When the band of the O-H stretch of OH bonded to Hf (the lower in wavenumber of 2 such; one mode per cell) at the reacting site before the step O-HfCl(OH)2* + H2O → O-Hf(OH)3* + HCl (earlier: HfCl4 binds at O-H and loses Cl as HCl, then H2O replaces the grafted group's Cl with OH, releasing HCl (twice)) on Q³ α-cristobalite SiO₂(101) surface (4.9 SiOH nm⁻²) (cell area 1.6 nm²) is calculated with PBEsol (remark: such values missed their lab check in r2SCAN+rVV10), the harmonic wavenumber is 3701 cm-1. We ran r2SCAN+rVV10 on the band of the B-H stretch of BH bonded to B and Si (one mode per cell) at the reacting site after the step Si-H* + B2H6 → Si-B2H5* + H2 on dimerized Si(100) slab (2×1 reconstruction, one terminal H per dimer atom) (cell area 1.2 nm²) (remark: the product may have lower forms) and found that its harmonic wavenumber is 2610 cm-1, its anharmonic wavenumber (Morse estimate) is 2510 cm-1 and its harmonic wavenumber with D in place of H is 1925 cm-1.